r²SCAN+rVV10 gives Bi3SbTe6 in R-3m a modulus of the antimony nuclear quadrupole coupling e²Qq/h of 6.67 MHz and a highest pure quadrupole resonance frequency of antimony of 2.00 MHz.
r²SCAN gives SrMg11Zn in C2/m a modulus of the zinc nuclear quadrupole coupling e²Qq/h of 3.52 MHz and a highest pure quadrupole resonance frequency of zinc of 1.03 MHz.